Simulation summary

We ran optB88-vdW//rev-vdW-DF2 on H2O* → OH* + H* on Mo(110) already carrying 2.9 × 10¹⁴ (CH3)3CN/cm² (cell cross-section 1.75 nm^2) (remark: the same calculation in rev-vdW-DF2 missed its lab check on clean surfaces' barriers; the clean surface's cell may differ in width) and found that its difference in gas-referenced transition-state energy between the covered and clean surfaces (covered − clean) is 0.10 eV. We ran r²SCAN+rVV10//rev-vdW-DF2 on the dissociation of adsorbed SiH3N(CH3)2 into adsorbed SiH2N(CH3)2 and adsorbed H on the Si-terminated (011) surface of PtSi (b < a < c setting) precovered with 6.3 Cl per nm² (cell cross-section 1.58 nm^2) (remark: the same calculation in rev-vdW-DF2 missed its lab check on clean surfaces' barriers; it binds differently on the clean surface) and found that its difference in gas-referenced transition-state energy between the covered and clean surfaces (covered − clean) is 1.81 eV. When CoH(PF3)4* dissociation to Co(PF3)4* and H* on the Co/Si-terminated CoSi(100) surface at a preadsorbed I coverage of 3.8 nm⁻² (cell cross-section 1.56 nm^2) is calculated with optB88-vdW//rev-vdW-DF2 (remark: the same calculation in rev-vdW-DF2 missed its lab check on clean surfaces' barriers; the search may have missed a lower arrangement of the layer; the clean surface's value is doubtful), the difference in gas-referenced transition-state energy between the covered and clean surfaces (covered − clean) is 0.45 eV. We ran RPBE//rev-vdW-DF2 on the elementary step Ir(hfac)(CO)2* → Ir(hfac)(CO)* + CO* on Al-precovered Ir(211) (4.4 Al/nm²) (1.82 nm² cell, hfac: hexafluoroacetylacetonate) (remark: the clean surface's value is doubtful) and found that its difference in gas-referenced transition-state energy between the covered and clean surfaces (covered − clean) is -1.16 eV. We ran r²SCAN+rVV10//rev-vdW-DF2 on the decomposition of adsorbed Si3H8 to adsorbed SiH3SiHSiH3 and adsorbed H on silicon-terminated TaSi2(10-12) with 11.8 preadsorbed silicon atoms per square nanometer (cell cross-section 1.53 nm^2) (remark: the same calculation in rev-vdW-DF2 missed its lab check on clean surfaces' barriers; it binds differently on the clean surface) and found that its difference in gas-referenced transition-state energy between the covered and clean surfaces (covered − clean) is 0.76 eV. When the reaction Rh(acac)(CO)2* → Rh(CO)2* + acac* on Rh(211) precovered with 1.7 acac per nm² (1.78 nm² cell, acac: acetylacetonate) is calculated with RPBE//rev-vdW-DF2 (remark: it binds differently on the clean surface), the difference in gas-referenced transition-state energy between the covered and clean surfaces (covered − clean) is 2.18 eV. We ran optB88-vdW//rev-vdW-DF2 on the reaction H2* → 2 H* on Ni-precovered (13.0 nm⁻²), Si-terminated NiSi2(111) (cell cross-section 1.15 nm^2) (remark: the same calculation in rev-vdW-DF2 missed its lab check on clean surfaces' barriers; it binds differently on the clean surface) and found that its difference in gas-referenced transition-state energy between the covered and clean surfaces (covered − clean) is -0.69 eV. We ran RPBE//rev-vdW-DF2 on the reaction Ni(tmeda)Cl2* → NiCl2* + tmeda* on Al/Ni-terminated NiAl(110) precovered with 7.3 CH3 per nm² (1.64 nm² cell, tmeda: tetramethylethylenediamine) (remark: the clean surface's value is doubtful; DFT didn't follow the whole path; may be bound too weakly, as this method favours another spin; it binds differently on the clean surface) and found that its difference in gas-referenced transition-state energy between the covered and clean surfaces (covered − clean) is 1.36 eV. We ran rev-vdW-DF2 on SiH4* + Cl* → SiH3* + HCl* at the Si-terminated (111) facet of CoSi2 with 9.9 Cl per nm² already preadsorbed (cell cross-section 1.12 nm^2) (remark: this method missed its lab check on clean surfaces' barriers; the layer has a lower arrangement that the search missed; the barrier may be too high, as the path starts above the reactants' lowest state; the surface itself rearranges; the layer rearranges into a higher form than its reference, and a lower one may exist; may include a further rebuilding of the surface; the clean surface's value is doubtful) and found that its difference in gas-referenced transition-state energy between the covered and clean surfaces (covered − clean) is 2.94 eV. When the reaction Ru(Me-amd)2(CO)2* → Ru(Me-amd)2(CO)* + CO* on Al-terminated RuAl(100) precovered with 1.9 CH3CH(CH2)CH3 per nm² (1.61 nm² cell, Me-amd: N,N'-dimethylacetamidinate) is calculated with optB88-vdW//rev-vdW-DF2 (remark: the same calculation in rev-vdW-DF2 missed its lab check on clean surfaces' barriers; the saddle has no imaginary mode on a rigid slab; DFT didn't follow the whole path; it binds differently on the clean surface), the difference in gas-referenced transition-state energy between the covered and clean surfaces (covered − clean) is -0.95 eV. When the surface reaction AlCl3(ads) → AlCl2(ads) + Cl(ads) on IrAl(110) (Al/Ir termination, Al precoverage 3.9 nm⁻²) (cell cross-section 1.02 nm^2) is calculated with RPBE//rev-vdW-DF2 (remark: the clean surface's value is doubtful), the difference in gas-referenced transition-state energy between the covered and clean surfaces (covered − clean) is -0.17 eV. We ran RPBE//rev-vdW-DF2 on the reaction Si3H8* → SiH3SiHSiH3* + H* on Si-terminated IrSi(011) (axes b < a < c) precovered with 7.6 Si per nm² (cell cross-section 1.57 nm^2) (remark: it binds differently on the clean surface; the clean surface's value is doubtful) and found that its difference in gas-referenced transition-state energy between the covered and clean surfaces (covered − clean) is 0.20 eV.